Relaxed structures from a DFT study of Si on Ga's site next to a vacancy of P in GaP (F-43m)

They can include metastable forms, forms that only their symmetry keeps from distorting, and reference structures, such as a clean host or a free molecule. Many lattices were held, and may come from another functional. Learned potentials proposed many of the starting structures, and made any amorphous part.

A supercell with the defect (107 Ga, 107 P and 1 Si atoms, charge +1, net moment 1 μB), relaxed in HSE06:
215
Lattice="0 0 16.3558 0 16.3559 0 -16.3559 0 0" pbc="T T T"
Ga -5.456 0.008 -0.001
Ga -0.005 0.007 -0.001
Ga -13.641 2.738 0.005
Ga -8.169 2.739 0.004
Ga -2.726 2.732 0.004
Ga -10.905 5.454 0.006
Ga -5.426 5.485 0.005
Ga -0.028 5.495 0.025
Ga -13.631 8.182 0.043
Ga -8.177 8.183 0.004
Ga -2.753 13.651 0.007
Ga -2.684 8.428 0.216
P -4.084 12.241 1.334
P -14.996 1.363 1.363
P -9.537 1.368 1.363
P -4.088 1.367 1.362
P -12.273 4.095 1.367
P -6.797 4.109 1.365
P -1.361 4.094 1.369
P -9.537 6.813 1.363
P -15.026 6.851 1.448
P -4.058 6.869 1.381
P -12.248 9.537 1.366
P -6.812 9.544 1.36
P -14.995 12.262 1.387
P -9.541 12.269 1.362
P -12.27 14.992 1.366
P -6.809 14.987 1.358
P -1.367 14.995 1.356
Ga -2.684 10.688 2.476
Ga -2.729 0.002 2.723
Ga -10.909 2.722 2.73
Ga -5.44 2.739 2.726
Ga -0.003 2.722 2.727
Ga -8.18 5.446 2.729
Ga -2.711 5.476 2.716
Ga -10.888 8.17 2.734
Ga -5.473 8.165 2.74
Si -0.028 8.2 2.703
Ga -13.631 10.861 2.722
Ga -8.177 10.9 2.721
Ga -10.913 13.617 2.725
Ga -5.441 13.613 2.718
Ga -0.035 13.621 2.73
Ga -13.642 16.349 2.726
Ga -8.173 16.352 2.724
Ga -13.618 5.44 2.765
P -4.058 9.523 4.035
P -1.395 12.139 3.956
P -12.271 1.351 4.088
P -6.803 1.363 4.084
P -1.364 1.36 4.087
P -14.986 4.071 4.096
P -9.539 4.079 4.091
P -4.069 4.11 4.087
P -12.247 6.805 4.099
P -6.829 6.806 4.097
P -1.284 6.849 4.055
P -15.026 9.456 4.053
P -9.537 9.541 4.091
P -12.288 12.246 4.085
P -6.809 12.26 4.079
P -15.008 14.976 4.08
P -9.543 14.984 4.083
P -4.082 14.977 4.074
Ga -2.722 2.729 5.448
Ga -2.711 8.188 5.428
Ga -10.905 10.898 5.449
Ga -5.426 10.898 5.419
Ga -0.028 10.879 5.408
Ga -13.64 13.622 5.447
Ga -8.173 13.624 5.445
Ga -2.721 13.56 5.381
Ga -5.443 16.348 5.445
Ga -0.005 16.346 5.448
Ga -13.623 2.709 5.463
Ga -8.17 2.718 5.453
Ga -16.321 5.442 5.462
Ga -10.889 5.437 5.467
Ga -5.451 5.452 5.452
Ga -13.618 8.139 5.464
Ga -8.18 8.175 5.458
Ga -10.902 16.347 5.45
P -14.999 1.353 6.816
P -9.54 1.359 6.812
P -4.085 1.362 6.807
P -12.266 4.082 6.822
P -6.809 4.088 6.816
P -1.36 4.096 6.808
P -14.986 6.807 6.832
P -9.539 6.813 6.825
P -4.069 6.816 6.793
P -12.274 9.537 6.809
P -6.797 9.539 6.795
P -1.361 9.535 6.81
P -15.01 12.239 6.78
P -9.542 12.263 6.807
P -4.081 12.254 6.796
P -12.273 14.985 6.808
P -6.812 14.991 6.806
P -1.373 14.953 6.772
Ga -10.899 2.721 8.183
Ga -5.446 2.725 8.179
Ga 0.001 2.728 8.176
Ga -13.623 5.441 8.195
Ga -8.17 5.451 8.185
Ga -2.722 5.456 8.175
Ga -10.909 8.174 8.182
Ga -5.44 8.178 8.165
Ga -0.003 8.176 8.182
Ga -13.641 10.899 8.166
Ga -8.169 10.9 8.164
Ga -2.726 10.9 8.172
Ga -10.905 13.627 8.171
Ga -5.446 13.627 8.162
Ga -0.006 13.616 8.155
Ga -13.631 16.35 8.177
Ga -2.722 16.341 8.156
Ga -8.175 16.354 8.174
P -12.271 1.362 9.541
P -6.815 1.366 9.538
P -1.369 1.368 9.536
P -9.54 4.091 9.545
P -4.085 4.096 9.541
P -6.803 6.82 9.54
P -1.364 6.816 9.543
P -14.996 9.541 9.54
P -9.537 9.54 9.536
P -4.088 9.542 9.536
P -12.277 12.263 9.528
P -6.813 12.268 9.529
P -1.365 12.266 9.533
P -15.003 14.985 9.529
P -9.544 14.993 9.534
P -4.089 14.994 9.53
P -14.999 4.088 9.551
P -12.271 6.816 9.553
Ga -10.903 0.003 10.901
Ga -5.449 0.006 10.897
Ga 0 0.009 10.895
Ga -13.631 2.727 10.909
Ga -8.175 2.73 10.905
Ga -2.722 2.748 10.918
Ga -10.902 5.454 10.912
Ga -5.443 5.459 10.912
Ga -0.005 5.456 10.914
Ga -13.642 8.178 10.91
Ga -8.173 8.18 10.907
Ga -2.729 8.181 10.902
Ga -10.908 10.906 10.893
Ga -5.456 10.905 10.896
Ga -0.005 10.905 10.897
Ga -13.632 13.633 10.894
Ga -8.177 13.633 10.893
Ga -2.729 13.632 10.892
P -15.003 1.375 12.274
P -9.544 1.369 12.266
P -4.089 1.374 12.266
P -12.273 4.096 12.275
P -6.812 4.098 12.269
P -1.373 4.131 12.306
P -15.008 6.823 12.284
P -9.543 6.821 12.276
P -4.082 6.83 12.282
P -12.27 9.538 12.268
P -6.809 9.546 12.273
P -1.367 9.548 12.264
P -14.997 12.267 12.263
P -9.548 12.271 12.254
P -4.098 12.277 12.257
P -12.274 14.998 12.262
P -6.819 15.002 12.257
P -1.371 15.003 12.257
Ga -13.632 0.01 13.627
Ga -8.177 0.011 13.627
Ga -2.729 0.011 13.627
Ga -10.905 2.732 13.633
Ga -5.446 2.742 13.633
Ga -0.006 2.749 13.643
Ga -13.64 5.457 13.638
Ga -8.173 5.459 13.636
Ga -10.913 8.178 13.643
Ga -5.441 8.186 13.647
Ga -0.035 8.174 13.639
Ga -13.619 10.919 13.62
Ga -8.188 10.908 13.617
Ga -2.753 10.897 13.609
Ga -10.903 13.64 13.62
Ga -5.463 13.638 13.621
Ga -16.348 13.653 13.606
Ga -2.721 5.522 13.699
P -12.277 1.375 14.996
P -6.813 1.375 14.992
P -1.365 1.371 14.994
P -15.01 4.124 15.021
P -9.542 4.096 14.996
P -4.081 4.108 15.005
P -12.288 6.819 15.014
P -6.809 6.825 15
P -14.994 9.517 14.998
P -9.541 9.542 14.991
P -4.084 9.569 15.018
P -12.262 12.269 14.991
P -6.841 12.284 14.976
P -1.407 12.292 14.967
P -14.997 14.996 14.993
P -9.548 15.005 14.988
P -4.098 15.003 14.983
P -1.395 6.948 15.121
Ga -16.224 11.075 16.184
Ga -5.483 10.929 16.331
Ga -13.619 13.64 16.341
Ga -10.908 0.011 16.354
Ga -10.893 10.909 16.351
Ga -8.188 13.643 16.352
